PET-OMat-S (machine-learned potential) gives In2NP (P3m1, trigonal) (ordering with P3m1 symmetry, 12% of pairs unlike) an energy relative to the P3m1 order with 25% unlike pairs of -7.082 meV/atom. r2SCAN+D3(BJ) predicts that AlGaN2 (P3m1) (P3m1 order with 50% unlike pairs) (remark: doubtful: it includes the strain energy of another functional's geometry) has an energy relative to the P3m1 order with 25% unlike pairs of 0.662 meV/atom. r2SCAN predicts that Ga2PSb (P3m1) (P3m1 order with 50% unlike pairs) has an energy relative to the P3m1 order with 25% unlike pairs of 3.764 meV/atom. r2SCAN-L gives Sc2BiSb (P63/mmc, hexagonal) (remark: doubtful: it includes the strain energy of another functional's geometry) an energy relative to the P3m1 order with 25% unlike pairs of -7.135 meV/atom. LDA gives Sn3SSe3Te2 (P3m1, trigonal) (ordering with P3m1 symmetry, 0% of pairs unlike) (remark: doubtful: it includes the strain energy of another functional's geometry) an energy relative to the P3m1 order with 25% unlike pairs of 0.433 meV/atom.